{"formula": "peroxide O-O dimer (self-trapped holes, defect charge +2) in amorphous Ga-Zn-O (1:1 Ga:Zn)", "case": "at most a few Å from an O site at E_VBM, starting coordination 3 × Zn (r = 1.84, 1.85, 1.94 Å), μe at the CBM, vs. the perfect film", "xc": "HISS", "remark": "a learned potential made the glass; not checked against measurements, and a related check on crystals missed; one site in one model", "defect formation energy E^f[X^q] for q = +2 [eV]": 5.88}
{"formula": "Al(CH3)3I(ads) on Mo(111)", "xc": "RPBE//rev-vdW-DF2", "remark": "the same calculation in rev-vdW-DF2 missed its lab check", "energy of formation from Al(s), CH4(g), HI(g) and H2(g) [eV]": 0.03}
{"formula": "Ta(NH)Br5 adsorbed on the N-terminated (10-11) surface of ε-TaN", "xc": "optB88-vdW//rev-vdW-DF2", "remark": "the same calculation in rev-vdW-DF2 missed its lab check; some starts fell apart, so it may be short-lived", "energy of formation from Ta(s), HBr(g), NH3(g) and H2(g) [eV]": -9.13}
{"formula": "Ir(cyclo[C(CHCH3)CHCHCHCH])(cod) adsorbed on Ir(211)", "case": "cod: 1,5-cyclooctadiene", "xc": "optB88-vdW//rev-vdW-DF2", "remark": "the same calculation in rev-vdW-DF2 missed its lab check", "formation energy with Ir(s), CH4(g) and H2(g) as reference states [eV]": 10.98}
{"formula": "Cl_O defect in a-Ga-Zn-O (Ga/Zn = 1/5)", "case": "O site whose first shell was Zn at 1.90, 1.95, 1.99 and 2.06 Å, electron chemical potential at the CBM, atomic chemical potentials set by ½Cl2 and ½O2", "xc": "HISS", "remark": "a learned potential made the glass; not checked against measurements; one site in one model", "defect formation energy E^f[X^q] for q = +1 [eV]": 2.18}
{"formula": "chlorine incorporated in place of oxygen in an amorphous oxide of In, Ga and Zn in the atomic ratio 1:3:6", "case": "O site whose first shell was Zn at 1.93, 1.98, 2.00 and 2.11 Å, electron chemical potential at the CBM, atomic chemical potentials set by ½Cl2 and ½O2", "xc": "r2SCAN", "remark": "a learned potential made the glass; not checked against measurements; one site in one model; in a larger cell the conduction band may take its electrons", "defect formation energy E^f[X^q] for q = -1 [eV]": 3.19}
{"formula": "nitrogen incorporated in place of oxygen in an amorphous oxide of In, Ga and Zn in the atomic ratio 1:2:1", "case": "O site, pre-defect bonds 1.87/1.91 Å to Zn and 1.99 Å to In, EF = EC, vs. ½N2 and ½O2", "xc": "DD-PBE0", "remark": "a learned potential made the glass; not checked against measurements, and a related check on crystals missed; one site in one model; includes a lasting rearrangement of the glass", "defect formation energy E^f[X^q] for q = +1 [eV]": 5.77}
{"formula": "interstitial fluorine in amorphous InGaZnO4", "case": "site where it relaxes to a fluoride ion in charge state -1, d(F–In) = 2.12, 2.28 Å, d(F–Zn) = 2.23 Å, EF = E_CBM, μ_F = ½E(F2)", "xc": "HISS", "remark": "a learned potential made the glass; not checked against measurements; one site in one model; includes a lasting rearrangement of the glass", "defect formation energy E^f[X^q] for q = -1 [eV]": -4.01}
{"formula": "Pt(CH3)2(ads) on Pt(111)", "xc": "rev-vdW-DF2", "remark": "this method missed its lab check", "formation energy with Pt(s), CH4(g) and H2(g) as reference states [eV]": 1.35}
{"formula": "Ru(10-11) surface with adsorbed Ru(CH2C(CH)CH2)", "xc": "rev-vdW-DF2", "remark": "this method missed its lab check", "formation energy with Ru(s), CH4(g) and H2(g) as reference states [eV]": 3.33}
{"formula": "CNH2/RuAl(100) (Al-terminated)", "xc": "optB88-vdW//rev-vdW-DF2", "remark": "the same calculation in rev-vdW-DF2 missed its lab check", "formation energy (gas-phase references: CH4, NH3, H2) [eV]": 2.17}
{"formula": "Zr(cyclo[CCHCHCHCH])Cp adsorbed on Si-terminated ZrSi2(021) (axes c < a < b)", "xc": "optB88-vdW//rev-vdW-DF2", "remark": "the same calculation in rev-vdW-DF2 missed its lab check", "formation energy with Zr(s), CH4(g) and H2(g) as reference states [eV]": 7.27}
{"formula": "Pt(CH3C(O)CHC(CH2)O) adsorbed on Si-terminated PtSi(011) (axes b < a < c)", "xc": "rev-vdW-DF2", "remark": "this method missed its lab check", "energy of formation from Pt(s), CH4(g), H2O(g) and H2(g) [eV]": 4.09}
{"formula": "O-vacancy defect near the interface of an amorphous HfO2 film on amorphous Al2O3", "case": "4.1 Å deep in amorphous HfO2 measured from interface 2, site bonded to 3 Hf atoms, Fermi level at its own VBM, O2 molecules as reservoir", "xc": "HISS", "remark": "one site in one model; a lower structure may be missing; not checked against measurements", "E^f (q = +2) [eV]": -4.23}
{"formula": "O interstitial near the SiO2/Si3N4 interface", "case": "2.4 Å into the amorphous Si3N4 from interface 1, bonded to 2 Si at charge 0, bonded to 2 Si at charge -2, Fermi level at the VBM of amorphous Si3N4, against O2 molecules", "xc": "HISS", "remark": "one site in one model; not checked against measurements", "E^f (q = 0) [eV]": -2.01, "E^f (q = -1) [eV]": 0.91, "E^f (q = -2) [eV]": 2.91}
{"formula": "SiHOCH(CH2N(CH3)2)(CH3)/Cu(111)", "xc": "r2SCAN+rVV10//rev-vdW-DF2", "remark": "the same calculation in rev-vdW-DF2 missed its lab check", "E_form relative to CH4, NH3, H2O, SiH4 and H2 gases [eV]": 3.07}
{"formula": "Mo(CO)2 adsorbed on the Si-terminated (112) surface of tetragonal MoSi2", "xc": "r2SCAN+rVV10//rev-vdW-DF2", "remark": "the same calculation in rev-vdW-DF2 missed its lab check", "energy of formation from Mo(s), CH4(g), H2O(g) and H2(g) [eV]": 2.68}
{"formula": "an interstitial O2 molecule in amorphous In-Ga oxide (In:Ga = 3:1)", "case": "at a site beside a void where it rests at charge 0 as a triplet O2 molecule, with O bonded to In at 2.64 Å, and O bonded to In at 2.51 Å, In at 2.51 Å, Fermi level at the conduction band minimum, against O2 gas", "xc": "DD-PBE0", "remark": "a learned potential made the glass; not checked against measurements, and a related check on crystals missed; without dispersion; one site in one model", "defect formation energy E^f[X^q] for q = 0 [eV]": 1.63}
{"formula": "CHCC adsorbed on Si-terminated C49-TiSi2(021) (axes a < c < b)", "xc": "optB88-vdW//rev-vdW-DF2", "remark": "the same calculation in rev-vdW-DF2 missed its lab check", "formation energy referenced to gas-phase CH4 and H2 [eV]": 3.86}
{"formula": "C-site Si near the boundary between SiO2 and polar-face 4H-SiC", "case": "0.4 Å into the 4H-SiC from interface 2, the C face, (000-1), of 4H-SiC against SiO2, at a site bonded to 4 Si, Fermi level at the VBM of 4H-SiC, against Si and graphite", "xc": "HSE06", "remark": "one site in one model; includes a wider rearrangement of the stack; not converged with the cell's size; not checked against measurements", "E^f (q = -2) [eV]": 10.88}
{"formula": "interstitial Cl in amorphous In-Ga-Zn oxide (In:Ga:Zn = 10:1:1)", "case": "at a site where it rests at charge -1 as a chloride ion, with Cl bonded to Ga at 2.30 Å, In at 2.79 Å, In at 2.90 Å, In at 2.93 Å, Fermi level at the conduction band minimum, against ½Cl2", "xc": "HSE06", "remark": "a learned potential made the glass; not checked against measurements; one site in one model; includes a lasting rearrangement of the glass", "defect formation energy E^f[X^q] for q = -1 [eV]": -0.36}
{"formula": "N(CH3)2/Al3Ti(110) (Al-terminated)", "xc": "optB88-vdW//rev-vdW-DF2", "remark": "the same calculation in rev-vdW-DF2 missed its lab check", "formation energy (gas-phase references: CH4, NH3, H2) [eV]": 0.66}
{"formula": "N_O defect in a-In-Ga-O (In/Ga = 1/1)", "case": "on a threefold O site with Ga neighbors at 1.85, 1.88 and 2.04 Å in the pristine host, Fermi energy at the conduction band edge, with respect to ½N2 and ½O2", "xc": "r2SCAN", "remark": "a learned potential made the glass; not checked against measurements, and a related check on crystals missed; a single hole may be bound too weakly; one site in one model", "defect formation energy E^f[X^q] for q = 0 [eV]": 4.49}
{"formula": "Al(C2H5) adsorbed on Al-terminated θ-CuAl2(001)", "xc": "optB88-vdW//rev-vdW-DF2", "remark": "the same calculation in rev-vdW-DF2 missed its lab check", "formation energy with Al(s), CH4(g) and H2(g) as reference states [eV]": 1.03}
{"formula": "O-vacancy defect near the interface of an amorphous ZrO2 film on amorphous Al2O3", "case": "1.8 Å deep in amorphous ZrO2 measured from interface 1, site bonded to 4 Zr atoms, Fermi level at its own VBM, O2 molecules as reservoir", "xc": "r2SCAN", "remark": "one site in one model; a lower structure may be missing; not checked against measurements", "E^f (q = +2) [eV]": -1.63}
{"formula": "CHCO(ads) on CH3C-precovered Rh(111) with a CH3C areal density of 6.0 × 10^14 cm⁻²", "case": "cell cross-section 1.01 nm^2", "xc": "optB88-vdW//rev-vdW-DF2", "remark": "the same calculation in rev-vdW-DF2 missed its lab check on clean surfaces", "formation energy (gas-phase references: CH4, H2O, H2) [eV]": 2.40, "adsorption energy difference from the bare surface (positive if weaker) [eV]": -0.01}
{"formula": "O-vacancy defect near the interface of an amorphous SiO2 film on amorphous InGaZnO4", "case": "2-coordinated site (all Si) in a-SiO2, 4.3 Å away from interface 2, EF at the top of the a-InGaZnO4 valence band, μ set by molecular O2", "xc": "HISS", "remark": "one site in one model; includes a wider rearrangement of the stack; not converged with the cell's size; not checked against measurements", "E^f (q = +2) [eV]": -1.37}
{"formula": "an O vacancy near the interface of Al2O3 on GaN(0001)", "case": "1.7 Å into the amorphous Al2O3 from interface 2, the N face, (000-1), of GaN against Al2O3, at a site bonded to 3 Al, Fermi level at the VBM of GaN, against O2 molecules", "xc": "r2SCAN", "remark": "one site in one model; a lower structure may be missing; not checked against measurements", "E^f (q = +2) [eV]": 2.93}
{"formula": "C adatom on Al/Co-terminated CoAl(110)", "xc": "RPBE//rev-vdW-DF2", "remark": "the same calculation in rev-vdW-DF2 missed its lab check", "formation energy referenced to gas-phase CH4 and H2 [eV]": 2.00}
{"formula": "interstitial H near the interface of amorphous HfO2 on amorphous In3GaZn2O8", "case": "2.9 Å into the amorphous HfO2 from interface 2, bonded to 1 O at charge +1, bonded to 2 Hf + 1 Zn at charge -1, Fermi level at the VBM of amorphous In3GaZn2O8, against H2 molecules", "xc": "r2SCAN", "remark": "one site in one model; not checked against measurements", "E^f (q = +1) [eV]": -1.87}
{"formula": "cyclo[CH(SiCl2)CHCHCHCH] adsorbed on Ru/Si-terminated CsCl-type RuSi(110)", "xc": "RPBE//rev-vdW-DF2", "remark": "the same calculation in rev-vdW-DF2 missed its lab check", "formation energy referenced to gas-phase HCl, SiH4, CH4 and H2 [eV]": 4.83}
{"formula": "TaI2 adsorbed on Si-terminated TaSi2(10-12)", "xc": "optB88-vdW//rev-vdW-DF2", "remark": "the same calculation in rev-vdW-DF2 missed its lab check; the surface itself rearranges", "formation energy with Ta(s), HI(g) and H2(g) as reference states [eV]": -3.31}